DFT results

LaNdCu2O2S2 (P4mm) by r2SCAN shifted to the HSE06 gap → n⊥c (λ = 589 nm) 2.69, refractive index n in the crystallographic c direction at λ = 589 nm 2.53
LiVO2 (C2/m) by r2SCAN + SOC → magnetic anisotropy energy density 0.28 MJ/m³, magnetocrystalline anisotropy energy 0.063 meV per magnetic atom
monoclinic Cs₅S₂F (C2/c) by r2SCAN+rVV10 shifted to the HSE06 gap → direct absorption onset at α = 1 μm⁻¹ 3.58 eV, theoretical blueshift of the absorption onset from the bandgap 0.31 eV, direct absorption onset at α = 10 μm⁻¹ 4.09 eV, coefficient of direct absorption for 589 nm light 0.00 per μm, maximum theoretical PV efficiency for a 0.5-micrometer-thick absorber (direct absorption only) 1.0 %
monoclinic CuNiSe₂ (Pc) by r2SCAN meta-GGA → Bader volume averaged over Cu sites 12.2 Å^3, Bader volume averaged over Ni sites 11.7 Å^3, Bader volume averaged over Se sites 21.6 Å^3
hexagonal LaRhSb (P6₃/mmc) by r2SCAN+rVV10 → absorption cross section per unit volume of a small sphere in water from 400 to 700 nm 20 μm²/μm³, absorption cross section per unit volume of a small sphere in water from 700 to 1350 nm 8.2 μm²/μm³
orthorhombic BaAlBi₂ (Cmcm) by r2SCAN+rVV10 → total DOS at the Fermi energy calculated with SOC 0.39 per eV per atom
Pd6GeSi2 (P-62m) by r2SCAN meta-GGA → 3p orbital population per Si atom (occupied states) 2.7, EF-referenced center of mass of the occupied Si 3p partial DOS -4.28 eV
cubic FeN (F4̄3m) by r2SCAN meta-GGA → nearest-neighbour Fe–N distance 1.92 Å
orthorhombic HfGaAl (Cmmm) by r2SCAN meta-GGA → 5d orbital population per Hf atom (occupied states) 3.3, EF-referenced center of mass of the occupied Hf 5d partial DOS -2.43 eV, 4s orbital population per Ga atom (occupied states) 1.0, EF-referenced center of mass of the occupied Ga 4s partial DOS -6.99 eV, 4p orbital population per Ga atom (occupied states) 2.2, EF-referenced center of mass of the occupied Ga 4p partial DOS -3.53 eV
SrCu10In (Pmmm) by r2SCAN meta-GGA → nearest-neighbour Cu–Cu distance 2.43 Å, nearest-neighbour Cu–In distance 2.69 Å, nearest-neighbour Sr–Cu distance 2.99 Å
Ta3S5 (P1) by r2SCAN meta-GGA → 11 component of the elastic stiffness tensor in Voigt notation 233 GPa, 12 component of the elastic stiffness tensor in Voigt notation 51.1 GPa, 13 component of the elastic stiffness tensor in Voigt notation 58.7 GPa, 22 component of the elastic stiffness tensor in Voigt notation 153 GPa, 23 component of the elastic stiffness tensor in Voigt notation 52.1 GPa, 33 component of the elastic stiffness tensor in Voigt notation 205 GPa
cubic MgPdCuAu (F4̄3m) by r2SCAN meta-GGA → absorption cross section per unit volume of a small sphere in water from 400 to 700 nm 32 μm²/μm³, absorption cross section per unit volume of a small sphere in water from 700 to 1350 nm 2.6 μm²/μm³
monoclinic Sc₄FePd (C2/c) by r2SCAN meta-GGA → Sc 3d contribution to N(EF) in states per eV per Sc atom 0.66, Fe 3d contribution to N(EF) in states per eV per Fe atom 0.57, Pd 4d contribution to N(EF) in states per eV per Pd atom 0.12
tetragonal Pt₄Cu₃Si (I4/mmm) by r2SCAN meta-GGA → imaginary part of the dielectric constant due to interband transitions at 3 eV 13, imaginary part of the dielectric constant due to interband transitions at 5 eV 6.1
orthorhombic YAlSe₃ (Cmc2₁) by r2SCAN+rVV10 shifted to the HSE06 gap → refractive index at 589 nm for light polarized along a 2.58, refractive index at 589 nm for light polarized along b 2.47, refractive index n in the crystallographic c direction at λ = 589 nm 2.59
tetragonal BaPdZn₂Ga (P4/mmm) by r2SCAN meta-GGA → theoretical bandgap energy 0.00 eV
orthorhombic FeTaTe₅ (Cmcm) by r2SCAN+rVV10 → E_f -0.21 eV/atom
Na4MoO2N2 (P-1) by r2SCAN meta-GGA → atomic volume 14.9 Å³ per atom
HoIrIn (P-62m) by r2SCAN meta-GGA → Ho 5d contribution to N(EF) in states per eV per Ho atom 0.61, Ir 5d contribution to N(EF) in states per eV per Ir atom 0.44, In 5s contribution to N(EF) in states per eV per In atom 0.044, In 5p contribution to N(EF) in states per eV per In atom 0.51
trigonal Sc₃Pt₂Zn (P3̄m1) by r2SCAN meta-GGA → theoretical band gap including spin-orbit coupling 0.00 eV
monoclinic Ca₂I₃Cl (C2/m) by r2SCAN shifted to the HSE06 gap + SOC → static refractive index n(0) 1.86, high-frequency relative permittivity 3.44, refractive index at 589 nm 1.90, long-wavelength refractive-index anisotropy 0.019, Δn(589 nm) 0.022, Abbe value 26
monoclinic K₃PtP₂ (C2/c) by r2SCAN+rVV10 → imaginary part of the dielectric constant due to interband transitions at 3 eV 5.9, imaginary part of the dielectric constant due to interband transitions at 5 eV 4.6
SrCaGaGeN (P21/m) by r2SCAN meta-GGA → main component Vzz of the EFG tensor at Sr 3.78 ×10²¹ V/m², EFG asymmetry (Sr) 0.22, Sr quadrupolar coupling constant CQ (absolute value) 27.9 MHz, frequency of the uppermost Sr NQR line 4.63 MHz, main component Vzz of the EFG tensor at Ca 1.54 ×10²¹ V/m², EFG asymmetry (Ca) 0.75
CsK2VF6 (P21/c) by r2SCAN+U → K quadrupolar coupling constant CQ (absolute value) 2.61 MHz, frequency of the uppermost K NQR line 1.48 MHz, main component Vzz of the EFG tensor at V 8.64 ×10²¹ V/m², EFG asymmetry (V) 0.14, V quadrupolar coupling constant CQ (absolute value) 10.9 MHz, frequency of the uppermost V NQR line 2.32 MHz